DFT results

Task: estimate the LDA result for In4Ag2AsPTe4 (C222, #21) (remark: doubtful: it includes the strain energy of another functional's geometry).
Answer: ΔE_mix vs. I-4m2 AgIn2AsTe2 and I-4m2 AgIn2PTe2 -0.038 meV atom⁻¹